formula; symmetry; case; method; remark; result
Ba2FeInO5; Imma; -; r2SCAN+U; -; magnetization M 0.00 Bohr magnetons per atom
ottemannite Sn₂S₃; -; -; HSE06 with spin–orbit coupling; -; "intrinsic thermopower at 600 K with a scattering rate proportional to the density of states 174 μV/K; intrinsic thermopower at 900 K with a scattering rate proportional to the density of states 114 μV/K"
orthorhombic ScLaO₃; -; mobile electrons; r2SCAN with spin–orbit coupling; -; (PF/τ)_max (300 K, abs(S) ≥ 100 μV/K) 4.7 ×10¹⁰ W/(m K² s)
intermetallic Sc₃PdAu₂In₃; P-62m, hexagonal; -; r2SCAN meta-GGA; -; "pressure coefficient dω/dp of the highest optical phonon 4.9 cm-1/GPa; mode Grüneisen parameter γ of the highest optical phonon 2.36; minimum mode Grüneisen parameter γ_min (ω ≥ 50 cm-1) 1.4; volumetric elastic modulus 100 GPa"
BaMgMo2O8; P-3m1; -; r2SCAN meta-GGA; -; "wavenumber of the most intense infrared band 860 1/cm; I_IR of the strongest band 4046 km/mol; sum of IR intensities 7285 km/mol; highest infrared-active longitudinal optical mode frequency 964 1/cm"
Mn4P6N12S; I-43m; -; r2SCAN meta-GGA; -; "energy above the convex hull 0.0 meV/atom; cohesion energy 4.82 eV per atom; density 3.51 g/cm^3"
BaAg2GeSeS3; P1; -; r2SCAN with spin–orbit coupling; The undoped crystal's own electrons and holes change the coefficient by 10 μV/K or more up to 10¹⁸ per cm³ at 900 K, and the second set's often at heavier doping and lower temperature too. Those values hang on the gap, and on giving electrons and holes the same relaxation time. r2SCAN usually makes a gap too narrow. HSE06 gives these bands a gap of 1.46 eV; "ratio of electrical conductivity to relaxation time at 600 K without doping 0.00050 ×10¹⁸ per Ω m s; ratio of electrical conductivity to relaxation time at 900 K without doping 0.017 ×10¹⁸ per Ω m s"
SnCr₂TeO₈; Cmmm, orthorhombic; temperature: 600 K; r2SCAN+U; -; "cubic-to-harmonic force ratio in percent at classical thermal displacements 18; percent 4-phonon contribution to τ⁻¹ of heat-carrying phonons 8; 100 × κ_C/(κ_P + κ_C) 3"
Ta₂LaSrO₃N₃; P1, triclinic; mobile electrons; HSE06 with spin–orbit coupling; -; "thermopower S with 1e+18 carriers/cm³ at 900 K -638 μV/K; thermopower S with 1e+19 carriers/cm³ at 900 K -441 μV/K; thermopower S with 1e+20 carriers/cm³ at 900 K -252 μV/K; thermopower S with 1e+21 carriers/cm³ at 900 K -106 μV/K"
HfV4S8; P63/mmc; -; r2SCAN meta-GGA; without LO-TO splitting; ω_max(Γ) 446 1/cm
Bi₂TeSe₂; R3m, rhombohedral; -; HSE06 with spin–orbit coupling; -; "intrinsic σ/τ along the a axis at 300 K 0.33 ×10¹⁸ per Ω m s; intrinsic σ/τ along the a axis at 600 K 1.4 ×10¹⁸ per Ω m s; intrinsic σ/τ along the a axis at 900 K 3.4 ×10¹⁸ per Ω m s; intrinsic c-axis conductivity per unit relaxation time (σ_c/τ) at T = 300 K 0.094 ×10¹⁸ per Ω m s; intrinsic c-axis conductivity per unit relaxation time (σ_c/τ) at T = 600 K 0.34 ×10¹⁸ per Ω m s; intrinsic c-axis conductivity per unit relaxation time (σ_c/τ) at T = 900 K 0.77 ×10¹⁸ per Ω m s"
Sb2S3; R-3m; electrons; r2SCAN with spin–orbit coupling; The undoped crystal's own electrons and holes change the coefficient by 10 μV/K or more up to 10¹⁸ per cm³ at 600 K and up to 10¹⁹ at 900 K, and the second set's often at heavier doping and lower temperature too. Those values hang on the gap, and on giving electrons and holes the same relaxation time. r2SCAN usually makes a gap too narrow. HSE06 gives these bands a gap of 0.70 eV; "thermopower S with 1e+18 carriers/cm³ at 300 K -357 μV/K; thermopower S with 1e+19 carriers/cm³ at 300 K -178 μV/K; thermopower S with 1e+20 carriers/cm³ at 300 K -60 μV/K"